DFT results

wurtzite GaN with B on 4.17% of the cation sites, (0001) film at +1% biaxial strain, one quasi-random Ga46B2N48 cell, uniform polarization reversal through the layered hexagonal structure; r2SCAN+rVV10 (remark: this method missed its lab check; real films switch at far lower fields); forward-switching intrinsic Ec, from the steepest gradient of the energy–polarization path 40.9 MV/cm; Ec,int from the path's maximum slope, backward direction 40.8 MV/cm
gas-phase dissociation dmamp → (CH3)2NCH2C(O)CH3 + CH3, parent molecule: 1-dimethylamino-2-methyl-2-propoxyl radical; CCSD(T)//ωB97X-D3(BJ) (remark: not checked against measurements); 0 K bond dissociation energy 0.10 eV
substitutional Mg on one Al site 2.3 Å below the Al-terminated θ-CuAl₂(001) surface; RPBE on rescaled rev-vdW-DF2 geometries (remark: the same calculation in rev-vdW-DF2 missed its lab check on pure metals); E_sub (Mg replacing Al, solid Mg and Al as references) 0.20 eV; segregation energy relative to the equivalent site 4.7 Å below the surface (negative if this site is favored) 0.15 eV
ferroelectric Pca2_1 HfO₂(001) film sandwiched between Ag(111) electrodes under short-circuit conditions, tFE = 8 cation layers, Ag (fcc) strained to the FE, abrupt interfaces, single domain, P referenced to Fm-3m fluorite; PBEsol with a finer k-mesh on r2SCAN+rVV10 geometries (remark: the same calculation in HSE06 missed its lab check); electron barrier height for polarization directed away from the interface 2.40 eV; Schottky barrier for electrons ΦBn (P toward the contact) 2.01 eV; Φp (P pointing away from the interface) 1.97 eV; hole barrier height for polarization directed toward the interface 2.36 eV
the gas-phase dissociative electron attachment e⁻ + HfCl2(NH2)2 → HfCl2(NH2)⁻ + NH2; r2SCAN-D4//ωB97X-D3(BJ) (remark: not checked against measurements); thermodynamic threshold energy at 0 K 3.69 eV
pristine Ru(0001), Si atom (bonded to 3 Ru of the surface) of intact adsorbed SiH3, coverage = 0.99/nm2; r2SCAN on r2SCAN+rVV10 geometries (remark: at best metastable, as a reacted form is lower); ground-state q_Bader(Si) 1.25 e; QTAIM charge of Si in the presence of the core hole, including the hole's charge 0.26 e; increase in the adsorbate's Bader electron population with the core hole (an overestimate of the charge transfer) 1.98
surface reaction CH₂NC* → CH₂* + CN* on the N termination of ε-phase TaN(101̄1); r2SCAN+rVV10//rev-vdW-DF2 (remark: the same calculation in rev-vdW-DF2 missed its lab check); energy barrier for the surface reaction from the adsorbed initial state 0.91 eV
hafnium zirconate (Pc, monoclinic), defect pair of N substituting for O and a vacant O site, polar orthorhombic phase, Hf and Zr in alternate (001) planes, charge +3, on the O site with 2 Hf at 2.04 to 2.14 Å and 1 Zr at 2.17 Å and the O site with 2 Zr at 2.03 to 2.16 Å and 1 Hf at 2.13 Å, atom: Hf with 5 O at 2.05 to 2.10 Å and 1 N at 2.17 Å, 2.2 Å from the defect; r²SCAN; Hf Bader charge q (ground state) 2.58 e; Δq_Bader(Hf) relative to the pristine bulk -0.08 e